DFT results

Q: What does r2SCAN meta-GGA give for rubidium silver indium bromide (RbAgIn2Br8) (space group No. 2) (external pressure of 1 GPa) (remark: doubtful)?
A: The directional harmonic mean hole mass ⟨1/mh*⟩⁻¹ is 1.881 m_e.

Q: What does DFT (PBE) give for lanthanum yttrium lutetium oxide (La2YLuO6) (space group No. 6) (+1.5% axial strain in the [100] direction) (remark: doubtful)?
A: The directional harmonic mean hole mass ⟨1/mh*⟩⁻¹ is 3.056 m_e.

Q: What does r2SCAN meta-GGA give for SnPbSrBaO6 (space group No. 156)?
A: The directional harmonic mean hole mass ⟨1/mh*⟩⁻¹ is 2.485 m_e.

Q: What does PBE+D3(BJ) give for ordered Hf0.5Zr0.5SnS4 (space group No. 6) ((001) in-plane biaxial strain of -1%)?
A: The directional harmonic mean hole mass ⟨1/mh*⟩⁻¹ is 0.586 m_e, the total energy per atom referenced to zero strain is 1.317 meV per atom and the mean in-plane stress (negative in compression) is -0.956 GPa.

Q: What does DFT (PBE) give for Hg3Mg3Se5S (space group No. 8) ((001) in-plane biaxial strain of +1%) (remark: doubtful: the gap is so narrow that the bands may be inverted)?
A: The directional harmonic mean hole mass ⟨1/mh*⟩⁻¹ is 0.137 m_e.

Task: estimate the DFT (PBE) result for potassium gold sulfide (KAu3S2) (space group No. 12) (+0.75% axial strain in the [001] direction) (remark: doubtful: it relaxed to a cell whose proportions differ from the given one's by over 8%).
Answer: directional harmonic mean hole mass ⟨1/mh*⟩⁻¹ 2.025 m_e, total energy per atom referenced to zero strain 0.047 meV per atom and uniaxial stress σ (positive in tension) 0.070 GPa

Q: What does DFT (PBEsol) give for Na2CO3 (space group No. 12) (remark: doubtful)?
A: The directional harmonic mean hole mass ⟨1/mh*⟩⁻¹ is 2.963 m_e.

Q: What does r2SCAN meta-GGA give for LaBa2SbO6 (space group No. 148) ((0001) in-plane biaxial strain of +1%)?
A: The directional harmonic mean hole mass ⟨1/mh*⟩⁻¹ is 6.760 m_e, the total energy per atom referenced to zero strain is 2.115 meV per atom and the mean in-plane stress (negative in compression) is 2.098 GPa.

Task: estimate the DFT (PBEsol) result for Y2GaAlP4 (space group Cm).
Answer: directional harmonic mean hole mass ⟨1/mh*⟩⁻¹ 1.247 m_e

Task: estimate the DFT (PBE) result for Cd2Zn8S8TeSe (space group Pm) (+1.5% uniaxial strain along [100]).
Answer: directional harmonic mean hole mass ⟨1/mh*⟩⁻¹ 0.319 m_e

Q: What does AM05 give for Ba2SrTi3O9 (space group Cmmm) (+2.4% uniaxial strain along [100], other dimensions held)?
A: The directional harmonic mean hole mass ⟨1/mh*⟩⁻¹ is 1.165 m_e.

Task: estimate the DFT-LDA result for ordered InGa0.5Al0.5O3 (space group No. 146).
Answer: directional harmonic mean hole mass ⟨1/mh*⟩⁻¹ 1.905 m_e